First-principles data

[rev-vdW-DF2//r2SCAN+rVV10] H-covered Ge(111), neutral In atom on Ge's site, 1.25 nm² cell (remark: r2SCAN+rVV10 missed its lab check): segregation energy to the first (surface) atomic layer, referenced to the eighth layer (negative if favorable) = 0.08 eV, energy of segregation from the 8th to the 2nd atomic layer (negative when favoured) = -0.03 eV, energy change on moving the substituent from the eighth atomic layer to the third (negative if favourable) = -0.07 eV, E_seg, L8 → L4 (negative if favorable) = 0.00 eV, E_seg(8→1) with the site's H desorbed as ½ H2 (negative = favourable) = 0.24 eV
[HSE06-D3(BJ)//r2SCAN+rVV10] H-covered diamond(111), neutral Al atom on C's site, 0.88 nm² cell (remark: r2SCAN+rVV10 missed its lab check; its electronic state is in doubt): segregation energy to the first (surface) atomic layer, referenced to the eighth layer (negative if favorable) = -3.28 eV, energy of segregation from the 8th to the 2nd atomic layer (negative when favoured) = -1.48 eV, energy change on moving the substituent from the eighth atomic layer to the third (negative if favourable) = -0.97 eV, E_seg, L8 → L4 (negative if favorable) = -0.10 eV, E_seg(8→1) with the site's H desorbed as ½ H2 (negative = favourable) = -1.66 eV